## Pb3ICl5, 2D sheet
revPBE results
remark: doubtful
electron affinity (EA): 3.81 eV

## GeSb2SeTe3, sheet, +1% biaxial strain in its plane
DFT-PBEsol results
remark: doubtful
electron affinity (EA): 4.10 eV

## MgAl2H8, sheet, +0.5% biaxial strain in its plane
LAK results
electron affinity (EA): 2.85 eV

## As2Se3, sheet
DFT-PBE results
electron affinity (EA): 4.52 eV

## MoW3S7Te, 2D sheet, biaxially strained in plane by -2.4%
DFT-r2SCAN results
remark: doubtful
electron affinity (EA): 3.49 eV

## AsI3, 2D sheet, biaxially strained in plane by +1%
WC results
electron affinity (EA): 3.95 eV

## GeBi2Se2Te2, 2D sheet
DFT (LDA) results
remark: doubtful
electron affinity (EA): 5.54 eV

## Ga4Se3Te3, sheet, on the lattice of Sb4Se3Te3
DFT-PBE results
remark: doubtful: a control may not isolate what it is meant to, or may not be quite as described
electron affinity (EA): 5.02 eV

## WS2, sheet
DFT-PBEsol results
electron affinity (EA): 3.80 eV

## Sb2Te3, 2D sheet
DFT-PBEsol results
electron affinity (EA): 4.28 eV

## MoSe2, 2D sheet, biaxially strained in plane by +1%
DFT (LDA) results
electron affinity (EA): 4.07 eV

## As4Se4BrClI2, 2D sheet, uniaxially strained by +2.25% along a shortest lattice vector, transverse dimensions unchanged
TPSS results
remark: doubtful: the k-points may have missed a band edge, or a crossing of bands
electron affinity (EA): 4.11 eV